Crystal  Symmetry  Case  Functional  Remark  log10 Dd (Dd in cm²/s, diffusivity of the defect itself, T = 300 °C)
RhSi  P213  Si vacancy  r2SCAN + transition-state theory with r2SCAN vibrations  this method missed its lab check on diffusion in compounds  -7.9